(NO2)BrF4 [C2/m] | r²SCAN+D4 | crystallographic density D_x 2.93 g cm⁻³ | E_hull (compound itself excluded from the hull) -16 meV per atom